Computed values

1. Ni2V4O9 in Cc: r²SCAN+U density 5.22 g/cm³, energy above competing phases 29 meV/atom